Computed values

crystal	symmetry	functional	result
Sc2Ni3Pt3	Pmmm	r²SCAN	unscreened plasma frequency 3.48 eV; √⟨v_F²⟩ 3.50 ×10⁵ m/s; bulk resistivity × electron mean free path 17.6 ×10⁻¹⁶ Ω m²; min. plasma freq. 2.91 eV; maximum plasma frequency 3.80 eV; resistivity × MFP along the best axis 15.5 ×10⁻¹⁶ Ω m²
Nb2VPd	P4/mmm	r²SCAN	mean atoms-in-molecules (AIM) charge on Nb 0.43 e; mean atoms-in-molecules (AIM) charge on V 0.26 e; mean atoms-in-molecules (AIM) charge on Pd -1.11 e
Mg2Sb	I4/mmm	r²SCAN	enthalpy of formation -0.36 eV atom⁻¹
C22H14O3	P-1	HSE06	calculated energy gap 3.74 eV
Ca2BN2F	Pnma	r²SCAN	B0 84 GPa
Tl4Tb3YS8	R-3m	r2SCAN+rVV10	energy separation ΔE to the next valence band 0.78 eV
Ba2AlGe3	Fmmm	r²SCAN	real part of the dielectric function at 633 nm 5.6; ε2 at 633 nm 9.3
Rb2ScPu3O12	C2	r²SCAN	magnetization M 0.28 μB/atom